Simulation summary

Calculations on a 2D slab of orthorhombic MoWS4 [Pmma, #51] (1-layer) with LDA yield an EA of 4.32 eV.

Calculations on a 2D slab of orthorhombic SnGeSSe [Pmc2_1, #26] (1-layer) with LDA yield an E_f of -0.20 eV atom⁻¹.

Calculations on BaSrMn2O6 [P63/mmc] with PBE (remark: not the ground state) yield a ρ of 5.648 g/cc, a mean distance to the closest neighbouring atom of 2.102 Å, an a-axis lattice constant of 5.607 Å, a cell parameter along the c axis of 9.305 Å, a Sr–neighbour distance averaged over the 12 closest atoms of 2.871 Å and a Ba–neighbour distance averaged over the 12 closest atoms of 2.821 Å.

With HSE06@PBE, we obtain for trigonal ZnCd3Se4 [P3m1, #156] a calculated VBM–CBM gap of 1.51 eV.

With MACE-MPA-0 (machine-learned potential), we obtain for orthorhombic Ir2W3Ti3 [Pmm2, #25] an E_f of -0.43 eV atom⁻¹.

Calculations on orthorhombic GaB3Sb2P2 [Cmm2, #35] with PBEsol yield a Sb–neighbour distance averaged over the 4 closest atoms of 2.324 Å.

Calculations on monoclinic In6P2SbAs3 [Pm, #6] with PBEsol yield an E_f of -0.16 eV atom⁻¹.

Calculations on rhombohedral Al4Ni [R-3m, #166] with PBE yield a DOS near E_F (about ±0.4 eV) of 0.399 states/eV per atom.